DFT results

compound & space group & case & method & remark & ΔE_B(Be 1s) relative to the perfect crystal [eV] & initial-state contribution to the Be 1s core-level shift relative to the perfect crystal [eV] & screening contribution to the Be 1s binding-energy shift with respect to the pristine crystal [eV] \\
\hline
wurtzite BeO & P6_3mc & H in an interstitial position adjacent to H in an interstitial position, charge 0, atom: Be with 1 H at 1.61 Å and 4 O at 1.62 to 1.72 Å, 1.6 Å from the defect & r2SCAN ΔSCF & such values missed their lab check, which had only other elements & 0.47 & 0.62 & -0.15 \\